Computed values

Within DFT (r2SCAN), Al3BSb4 [Amm2] is found to have a ΔE_f of 0.02 eV per atom.